Calculated properties

When a Nb self-interstitial in Al3Nb in I4/mmm (D022-type, most favourable hollow-site position identified, excluding dumbbell configurations) is calculated with RPBE + dilute-defect thermodynamics with r2SCAN vibrations (remark: not checked against measurements), the log10 ceq (per lattice site) at 400 °C, stoichiometric composition is -46.4, the log10 of the equilibrium defect concentration per lattice site at 400 °C with 0.2 at.% excess Al is -55.3 and the log10 of the equilibrium defect concentration per lattice site at 400 °C with 0.2 at.% excess Nb is -39.6. When interstitial C in zinc-blende SiGe in F-43m (an ordered alloy, charge +1, spin 1/2, about C2v symmetry, nucleus: Si with 1 C at 1.84 Å and 3 Ge at 2.38 to 2.52 Å, 1.84 Å from the atom with the most spin, mean of 2 alike) is calculated with DD-PBE0 on HSE06 geometries (remark: sensitive to the k-mesh; rough, as it's sensitive to the k-mesh; the isotropic part lacks core polarization), the isotropic hyperfine constant a(²⁹Si) is 22.6 MHz and the b(²⁹Si) (A∥ = a + 2b) is -0.01 MHz. We ran HSE06 ΔSCF on r2SCAN+rVV10 geometries on an S atom (in C2H5S; bonded to C, and to In of the surface; accepting 2 H bonds from O) of reacted EtSH (split into C2H5S (on In) and H (on O)) on hydroxylated bixbyite In2O3(111) surface with 3.4 bridging OH groups per nm² (coverage = 0.56/nm2) (remark: its lab check passed, but had no case like this; other products may be lower) and found that its S 2p3/2 core-level binding energy (CLBE, from the surface's pre-adsorption vacuum level, aligned to one measured peak) is 165.90 eV. When the reaction Ir(acac)(CO)2(g) + 12 O3(g) → Ir(s) + 7 CO2(g) + 3/2 H2(g) + 12 O2(g) + 2 H2O(g) (acac: acetylacetonate) is calculated with ωB97M(2) with measured sublimation enthalpies (remark: the same calculation in ωB97M-V missed its lab check), the enthalpy of reaction at 298 K is -47.82 eV. When gaseous IrOCl3 (name: trichlorooxoiridium) is calculated with PBE0-D3(BJ)//ωB97X-D3(BJ) (remark: not checked against measurements; a ground state's spin is unsure; lacks the spin-orbit correction), the vertical detachment energy (VDE) of the anion is 4.52 eV. When N2 surface species on a RuAl(100) slab with aluminum termination is calculated with RPBE//rev-vdW-DF2 (remark: the same calculation in rev-vdW-DF2 missed its lab check), the adsorption energy ΔE_ads (exothermic negative) is 0.11 eV and the E_f (vs. NH3(g), H2(g)) is 1.72 eV. We ran ωB97M-V//PBE0-D3(BJ) on gaseous CoCp(CO)(py) (py: pyridine) (remark: a ground state's spin is unsure) and found that its singlet–triplet energy difference E(S) − E(T) is 5.1 kJ/mol. We ran ωB97M-V//ωB97X-D3(BJ) on the vapor-phase elimination of atomic O from CO2 to give CO (remark: not checked against measurements) and found that its bond strength (BDE, 0 K) is 5.44 eV.